compound; system; functional; remark; result
parallel-stacked bilayer InSe halfway between the AbbA BccB and AbbA CaaC stackings; ε_biaxial = -1%, registry given bottom first, anions in caps; rev-vdW-DF2; "not checked against measurements; sensitive to the choice of valence shells"; "energy relative to AbbA BccB stacking 18.49 meV per unit cell; interlayer spacing between the facing atomic planes 3.169 Å"
bilayer of GaSe-type In2SSe (S-In-In-Se from the bottom) on InSe midway between AbbA BccB and AbbA CaaC stacking; atomic planes listed from the bottom, A/B/C for anions, layers strained to share one in-plane unit cell; r2SCAN+rVV10; not checked against measurements; "energy relative to AbbA BccB stacking 20.34 meV per unit cell; interlayer spacing between the facing atomic planes 3.199 Å; electrostatic potential step (vacuum above minus below) 143.1 mV"